Calculated properties

formula & case & functional & remark & energy difference ΔE with respect to O at the surface adsorption site [eV] \\
\hline
Sc-terminated ScSi(010) with subsurface interstitial O & axes c < a < b, the most weakly bound atom of an adsorbed layer of 5.2 O atoms/nm² (3 per cell), with the others left on the surface, most stable site up to 2.15 Å deep & rev-vdW-DF2 & this method missed its lab check on pure metals & 0.35 \\
interstitial oxygen in the subsurface region of stepped Rh(211) & least tightly bound of 4 adsorbed O per cell (5.6 per nm²), incorporated at its most favorable site up to 2.15 Å into the slab, with the others kept on the surface & BEEF-vdW on rescaled rev-vdW-DF2 geometries & the same calculation in rev-vdW-DF2 missed its lab check on pure metals & 1.91 \\
interstitially dissolved O in the subsurface region of NiSi(010) terminated by Ni and Si & axis convention b < a < c, 5.2 O atoms per nm² (3 per cell), most weakly bound atom in the most stable subsurface site at 2.15–4.3 Å, other atoms of the layer left on the surface & BEEF-vdW on rescaled rev-vdW-DF2 geometries & the same calculation in rev-vdW-DF2 missed its lab check on pure metals; metastable, as a structure with a displaced host atom lies lower & 3.17 \\
ε-TaN(10$\bar{1}$1), N termination, with O in a subsurface interstitial site & 8 O* per cell, areal density 9.5 nm⁻², weakest-binding one moved to its minimum-energy site 2.15–4.3 Å under the surface, other O* staying adsorbed & rev-vdW-DF2 & this method missed its lab check on pure metals; the layer reconstructs the surface, and other reconstructions may be lower; a whole plane shifted sideways, so it may depend on the slab's size; metastable, as a structure with a displaced host atom lies lower; reference state: metastable, as a structure with a displaced host atom lies lower & 1.15 \\
subsurface interstitial O under the ferromagnetic Co(0001) surface & the most weakly bound atom of an adsorbed layer of 4.2 O atoms/nm² (2 per cell), with the others left on the surface, most stable site 2.15 to 4.3 Å deep & BEEF-vdW on rescaled rev-vdW-DF2 geometries & the same calculation in rev-vdW-DF2 missed its lab check on pure metals & 2.50 \\